Formula, Space group, Case, Method, Remark, Heat of formation [eV/atom]
ScCoTiSi2, C2/m, -, DFT (r2SCAN), -, -0.8
HfTiRu, Cmcm, -, LAK, doubtful: it includes the strain energy of another functional's geometry, -0.5
TiS5, Cmcm, -, DFT (LDA), doubtful: it includes the strain energy of another functional's geometry, -0.9
BaMoWO6, P312, -, SOGGA, -, -2.3
ScPt5Zn4, P4/mmm, -, hybrid DFT (HSE06), doubtful: it includes the strain energy of another functional's geometry, -0.8
BaGaAl, P-6m2, -, r2SCAN+D3(BJ)-ATM, -, -0.4
TiVGe, Pnma, -, PET-MAD-S 1.6 (machine-learned potential), -, -0.6
PdAuSn8, P2/c, -, DFT-PBEsol, -, -0.2
Zr5Ru4Ni, P4/mmm, -, DFT (LDA), doubtful: it includes the strain energy of another functional's geometry, -0.6
Ni3Ge2, R-3m, -, vdW-DF-cx, doubtful: it includes the strain energy of another functional's geometry, -0.3
Na5HF4, C2/m, -, DFT-PBEsol, -, -2.2
RuRhCrFeP4, Pm, -, MACE-MPA-0 (machine-learned potential), -, -0.6
Pd4Se3S5, P3m1, -, r2SCAN+D3(BJ), -, -0.3
La4Y2Sb3P, Amm2, -, DFT (r2SCAN), -, -1.3
MgAg2SiS4, I-42m, -, DFT-PBEsol, -, -0.7
Y2GeCl2, P-3m1, "2D sheet, 1 layer", rVV10, -, -1.7
BaSbAs2, C2/m, -, LAK, doubtful: it includes the strain energy of another functional's geometry, -0.7
CuC4NH3I, P-1, "2D sheet, 1 layer", mBEEF, doubtful: it includes the strain energy of another functional's geometry, -0.1
PbS2 (lead(IV) sulfide), Pa-3, -, WC, doubtful: it includes the strain energy of another functional's geometry, -0.3
V8N, P4_2/mnm, -, DFT (r2SCAN), -, -0.4
Ca4YSe5, I4/mmm, -, PET-MAD-S 1.6 (machine-learned potential), -, -2.3
Ta3Nb2W5, P2/m, -, hybrid DFT (HSE06), doubtful: it includes the strain energy of another functional's geometry, -0.1
Ca2W2N5, C2/m, -, PET-MAD-S 1.6 (machine-learned potential), -, -1.0
La2GeS5, Pbam, -, hybrid DFT (HSE06), doubtful: it includes the strain energy of another functional's geometry, -1.6